orthorhombic NiSn4 in #68 by PBEsol -> computed bandgap 0.00 eV
tetragonal CoGeMg(100) in #129, 9.6 Å slab by HSE06 -> computed bandgap 0.00 eV
MgLaGa2Al in I-4m2, (100) surface, 6.5 Å film by HSE06 -> computed bandgap 0.00 eV
Zr6AlO in R-3, (11-20) surface, 12.5 Å film by PBEsol -> computed bandgap 0.00 eV
orthorhombic CdN2Si(010) in #33, 6.7 Å slab by HISS -> computed bandgap 3.25 eV
orthorhombic CuIrZr in #63 by HSE06 -> computed bandgap 0.00 eV
CaYLi2Pb2 in C2/m by HSE12s -> computed bandgap 0.00 eV
monoclinic HfMnO4 in #13 by r2SCAN+rVV10 (remark: not the ground state) -> computed bandgap 1.45 eV
monoclinic Ag4AlAu4 in #8 by r2SCAN -> computed bandgap 0.00 eV
tetragonal GaHfV(100) in #129, 7.4 Å slab by HSE06 -> computed bandgap 0.00 eV
monoclinic HfS2Se2Sn2Te2 in #8 by mTASK -> computed bandgap 0.00 eV
LaPdGaAl2 in Imm2, (010) surface, 8.7 Å film by HSE06 -> computed bandgap 0.00 eV
Au4LaY, slab cut parallel to the (101) plane, around 10 angstroms thick, outermost gold swapped out for palladium by HSEsol+SOC -> computed bandgap 0.00 eV
orthorhombic CdSe4TeZn4 in #44 by HSEsol -> computed bandgap 1.43 eV
monoclinic HgP2 in #8 by HSE06 -> computed bandgap 0.78 eV
monoclinic Au9Ca3Sn2 in #12 by HSE06 -> computed bandgap 0.00 eV